Computed values

cubic RbF(100)/defect chalcopyrite ZnIn₂Se₄(100) stack by r2SCAN+rVV10 with HSE06 band edges => valence offset (film less substrate) -0.919 eV, conduction offset (film less substrate) 5.01 eV
rhombohedral AlF₃(01-12)/rhombohedral Bi₂Se₃(0001) stack by r2SCAN+rVV10 with HSE06 band edges => valence offset (film less substrate) -7.58 eV, conduction offset (film less substrate) 2.94 eV
cubic CeO₂(111)/α-Bi₂Ti₄O₁₁(201) stack by r2SCAN+rVV10 with HSE06 band edges => valence offset (film less substrate) 0.0650 eV, conduction offset (film less substrate) -0.0144 eV
Pnma LaGaO3(100) on R3m BaTiO3(11-20) by r2SCAN+rVV10 with HSE06 band edges => valence offset (film less substrate) -0.184 eV, conduction offset (film less substrate) 1.65 eV